Computed values

Compound, System, Method, Mean distance from C to 3 N neighbours (for the defect's C) [Å], Net spin moment [μB]
AlN, "point defect C_Al, defect charge 0, Cs point symmetry", DFT (r2SCAN), 1.496, 1